1. β-SnSe (Cmcm), +1.5% biaxial strain in the (010) plane, other dimensions held: LAK hole mass (harmonic mean over directions) 0.135 m_e; vs experimental value: unstrained SnSe (orthorhombic, Pnma): hole mass = 0.15 m_e (density-of-states)
2. SiGe5N8 (Pm), -0.8% biaxial strain in the (001) plane: r2SCAN (remark: doubtful) hole mass (harmonic mean over directions) 4.920 m_e
3. O4 Sc1 Ta1 (Cmmm): WC hole mass (harmonic mean over directions) 2.088 m_e
4. Ga1 K2 Na1 P2 (Ibam), -3% uniaxial strain along [010]: PBE+D4 (remark: doubtful) hole mass (harmonic mean over directions) 0.523 m_e
5. As1 O5 P1 (Cc): PBE (remark: doubtful) hole mass (harmonic mean over directions) 7.666 m_e
6. S3 Sn1 Sr1 (Pnma): PBEsol hole mass (harmonic mean over directions) 0.810 m_e
7. Al1 Ga5 Sb6 (P3m1), at 6 GPa: r2SCAN+rVV10 hole mass (harmonic mean over directions) 0.122 m_e
8. Cs1 F6 Sc1 Tl2 (I4/m): PBEsol (remark: doubtful) hole mass (harmonic mean over directions) 1.421 m_e
9. Al1 Ga1 In1 P3 (Cm), +1% uniaxial strain along [010], other dimensions held: PBEsol hole mass (harmonic mean over directions) 0.235 m_e, energy relative to the unstrained cell 0.904 meV/atom, uniaxial stress, positive in tension 1.399 GPa
10. ordered Ge0.25Si0.75 (Cm), -0.75% uniaxial strain along [100]: GFN1-xTB (tight binding) hole mass (harmonic mean over directions) 0.272 m_e, energy relative to the unstrained cell 0.448 meV/atom, uniaxial stress, positive in tension -0.852 GPa
11. Al3 N7 Sc4 (R-3m), +2% biaxial strain in the (0001) plane, other dimensions held: r2SCAN hole mass (harmonic mean over directions) 0.450 m_e, energy relative to the unstrained cell 13.98 meV/atom, mean in-plane stress, positive in tension 11.04 GPa
12. ordered Mg0.5Zn0.5SiO3 (C2/c): r2SCAN (remark: doubtful) hole mass (harmonic mean over directions) 4.765 m_e
13. Pb2AlTaO6 (P4/mmm), -1% biaxial strain in the (001) plane: PBE hole mass (harmonic mean over directions) 0.531 m_e, energy relative to the unstrained cell 2.935 meV/atom, mean in-plane stress, positive in tension -3.557 GPa
14. Hf1 Mg1 O12 Sc6 (C2), -0.5% biaxial strain in the (001) plane: PBE (remark: doubtful) hole mass (harmonic mean over directions) 2.977 m_e
15. In3GaS4 (Pm): r2SCAN+D3(BJ) hole mass (harmonic mean over directions) 0.374 m_e
16. In1 N3 Sc1 Y1 (I4mm), +2% biaxial strain in the (100) plane, other dimensions held: GLLB-SC hole mass (harmonic mean over directions) 0.446 m_e